DFT results

When rhombohedral silver aluminum sulfide (space group #166) is calculated with DFT (r2SCAN), the modulus of elasticity in shear is 22.4 GPa, the elastic modulus is 61.4 GPa, the Poisson ratio (ν) is 0.37, the density ρ is 4.20 g/cm3, the inverse volume compressibility is 72.9 GPa and the AU is 22. When AgAlS2 (chalcopyrite, I-42d) is measured, the density is 3.94 g/cm³. When hexagonal Ni3Cu (space group #187) is calculated with DFT (r2SCAN), the elastic modulus c11 is 329 GPa, the elastic modulus c12 is 157 GPa, the elastic modulus c13 is 108 GPa, the elastic modulus c33 is 352 GPa and the elastic modulus c44 is 69.1 GPa. When tetragonal Hf3In4 (space group #127) is calculated with DFT (r2SCAN), the average atomic basin volume of hafnium from Bader analysis is 19.3 Å^3 and the average atomic basin volume of indium from Bader analysis is 26.2 Å^3. When monoclinic Nb2PdPt6 (space group #12) is calculated with DFT (r2SCAN), the mean atomic volume is 16 Å^3/atom. We ran DFT (r2SCAN) on monoclinic K2(H3PO4)(SeO4) (space group #7) and found that its principal component of the electric field gradient at the phosphorus site is -4.63 ×10²¹ V/m², its P-site field-gradient asymmetry parameter is 0.23, its principal component of the electric field gradient at the selenium site is -3.02 ×10²¹ V/m² and its Se-site field-gradient asymmetry parameter is 0.44. When Cs2RbOsO4 (space group C2) is calculated with DFT (r2SCAN), the mean combined spin moment of each Os atom and the polarization it induces is 1 μ_B. We ran r²SCAN+rVV10 on orthorhombic ScPoBr (space group #59) and found that its average atomic basin volume of scandium from Bader analysis is 11.8 Å^3, its average atomic basin volume of polonium from Bader analysis is 44.3 Å^3 and its average atomic basin volume of bromine from Bader analysis is 38.8 Å^3. When orthorhombic ruthenium dioxide (space group #60) is calculated with DFT (r2SCAN), the CIELAB lightness L* is 65, the colour parameter a* is 16, the CIELAB b* is 14 and the metric chroma C*ab is 22. We ran DFT (r2SCAN) on AgMg3S4 (space group Pm-3m) and found that its PDOS(EF) of silver 4d orbitals per eV per atom of Ag is 0.27 and its PDOS(EF) of sulfur 3p orbitals per eV per atom of S is 0.20. We ran r²SCAN+rVV10 on Cs6US6 (space group R-3) and found that its computed Eg^dir (with SOC) is 1.07 eV. We ran DFT (r2SCAN) on Y2NiPt3In2 (space group P3m1) and found that its modulus of elasticity in shear is 39.1 GPa, its elastic modulus is 106 GPa, its Poisson ratio (ν) is 0.36, its density ρ is 11.1 g/cm3, its inverse volume compressibility is 125 GPa and its AU is 0.30. We ran DFT (r2SCAN) on ScTaRu2 (space group Fm-3m) (remark: metallic, and in good metals electrons carry most of the heat) and found that its B/G is 1.97, its longitudinal speed of sound is 5.73 km/s, its sound velocity vT (shear mode) is 3.15 km/s, its Debye-averaged speed of sound is 3.51 km/s, its T_Debye is 417 K and its minimum lattice thermal conductivity is 1.1 W/m-K.